Calculated properties

C2MgN2S2 (P21/c) was studied in HSE06+D3(BJ), where its calculated band gap equals 4.41 eV.

Within DFT-PBEsol, Y2Se3 (R-3c) (on the lattice of La2Se3) (remark: without LO-TO splitting) is found to have a highest-frequency Γ mode without LO–TO splitting of 178 cm^-1.

Within DFT-PBEsol, Mg2STe (R3m) (shear strain of +4.5% between the [1-100] and [0001] directions) (remark: without LO-TO splitting) is found to have a highest-frequency Γ mode without LO–TO splitting of 367 cm^-1.

Within DFT (LDA), ZrIrPtNi (Pmmm) is found to have an average volume per atom of 14.5 A^3/atom.

Sr4Ga6O12Te (I-43m) (on the lattice of Sr4Al6O12Te) was studied in MACE-MPA-0 (machine-learned potential) (remark: without LO-TO splitting), where its highest-frequency Γ mode without LO–TO splitting equals 795 cm^-1.

Within SevenNet-l3i5 (machine-learned potential), V2W2CN (I-4m2) is found to have a C44 of 62.19 GPa, a Poisson's ratio νH in the Hill approximation of 0.377, a longitudinal sound velocity vl (polycrystalline) of 5.553 km/s, an isotropic aggregate VS of 2.470 km/s and a Debye temperature from elastic constants of 365.8 K.

NbCuSn (P63/mmc) was studied in PET-OMAD-S (machine-learned potential), where its Hill shear modulus equals 53.84 GPa, its polycrystalline Young's modulus (Hill) equals 143.5 GPa, its Poisson's ratio νH in the Hill approximation equals 0.333, its longitudinal sound velocity vl (polycrystalline) equals 4.833 km/s, its isotropic aggregate VS equals 2.420 km/s and its Debye temperature from elastic constants equals 317.0 K.

BeHg2TeSe2 (Cmc21) was studied in optPBE-vdW, where its E_f equals -0.26 eV/atom.

Within PET-OMat-S (machine-learned potential), CeIr (P63/mmc) (remark: without LO-TO splitting) is found to have a highest-frequency Γ mode without LO–TO splitting of 157 cm^-1.

Ag3Cd (Pm-3m) was studied in DFT-HSE06, where its minimum optical phonon frequency ω_min at the Γ point (imaginary modes negative) equals 99.68 cm^-1.

Within AK13, KBaBiI6 (P312) (remark: doubtful) is found to have an electron effective mass of 3.86 m_e.

SrHfPd2 (P4/mmm) was studied in HISS (remark: without LO-TO splitting), where its highest-frequency Γ mode without LO–TO splitting equals 162 cm^-1.